DFT results

Within r2SCAN+D3(BJ), α-stannous oxide is found to have an electronic DOS in a window of about ±0.4 eV centered on the Fermi energy of 0.033 states/eV per atom.
Within HSE06, intermetallic WIr3 (Pm-3m, #221) is found to have an electronic DOS in a window of about ±0.4 eV centered on the Fermi energy of 0.571 states/eV per atom.
Within HISS, Ge-site Si (Si_Ge) in zirconium ruthenium germanide (Zr4Ru7Ge6) (Im-3m, #229) (site fraction 1/12) is found to have an electronic DOS in a window of about ±0.4 eV centered on the Fermi energy of 0.120 states/eV per atom.
Within SCAN, Bi3SbSn3 (P-1, #2) is found to have an electronic DOS in a window of about ±0.4 eV centered on the Fermi energy of 0.527 states/eV per atom.
Within HSE06, tantalum vanadium silicide (TaVSi) (P4/nmm, #129) is found to have an electronic DOS in a window of about ±0.4 eV centered on the Fermi energy of 0.362 states/eV per atom.
manganese iron germanide (MnFe4Ge3) (Im-3m, #229) was studied in PBEsol, where its electronic DOS in a window of about ±0.4 eV centered on the Fermi energy equals 0.605 states/eV per atom, its spin polarization ratio near the Fermi energy equals 48.07 %, its largest atomic spin magnetic moment equals 2.659 Bohr magnetons, its E_MCA (positive: easy axis, negative: easy plane) equals 0.000 meV/atom, its magnetocrystalline anisotropy constant K (K > 0 for an easy axis) equals 0.000 MJ/m³ and its orbital moment of the most magnetic element equals 0.017 Bohr magnetons.
intermetallic CaLaPdCu (F-43m, #216) was studied in r2SCAN, where its electronic DOS in a window of about ±0.4 eV centered on the Fermi energy equals 0.615 states/eV per atom.
hafnium zirconium nickel germanide (HfZrNi2Ge4) (P4mm, #99) was studied in GAM, where its electronic DOS in a window of about ±0.4 eV centered on the Fermi energy equals 0.590 states/eV per atom.
The neutral Pd vacancy (V_Pd) (11-fold site) in intermetallic MgPd5Ga (P4/mmm, #123) (supercell size: 28 atoms) was studied in HSE06, where its electronic DOS in a window of about ±0.4 eV centered on the Fermi energy equals 0.283 states/eV per atom.
Within LDA, Cu-site Pd (Pd_Cu) in CuO (copper(II) oxide) (P4_2/mmc, #131) (x_Pd = 25%) is found to have an electronic DOS in a window of about ±0.4 eV centered on the Fermi energy of 0.560 states/eV per atom.
Mo-site Bi (Bi_Mo) (site 1 of 2) in tantalum tungsten molybdenum selenide (TaWMo2Se8) (Cm, #8) (site fraction 1/4) was studied in LDA, where its electronic DOS in a window of about ±0.4 eV centered on the Fermi energy equals 0.487 states/eV per atom.
Within r2SCAN+D3(BJ)-ATM, zirconium titanium niobium nitride (Zr2Ti4NbN7) (R-3m, #166) is found to have an electronic DOS in a window of about ±0.4 eV centered on the Fermi energy of 0.391 states/eV per atom.
A neutral Ag-on-In antisite (Ag_In) in intermetallic AuAg6In2 (C2/m, #12) (supercell size: 36 atoms) was studied in HSE06, where its electronic DOS in a window of about ±0.4 eV centered on the Fermi energy equals 0.246 states/eV per atom.
The neutral N vacancy (V_N) (site 1 of 6) in titanium tantalum tungsten nitride (TiTa3W2N6) (P3m1, #156) (supercell size: 48 atoms) was studied in HSE06, where its electronic DOS in a window of about ±0.4 eV centered on the Fermi energy equals 0.248 states/eV per atom, its spin polarization ratio near the Fermi energy equals -14.11 %, its net spin magnetization integrated over the cell equals 1.322 Bohr magnetons and its largest atomic spin magnetic moment equals 0.195 Bohr magnetons.
A neutral Cu-on-Ir antisite (Cu_Ir) in iridium copper oxide (IrCuO4) (I4_1md, #109) (supercell size: 24 atoms) was studied in optB86b-vdW+U, where its electronic DOS in a window of about ±0.4 eV centered on the Fermi energy equals 0.642 states/eV per atom.
Within SG4, Sb substituting for W in WP2 (Cmc21) (1 in 12) is found to have an electronic DOS in a window of about ±0.4 eV centered on the Fermi energy of 0.251 states/eV per atom.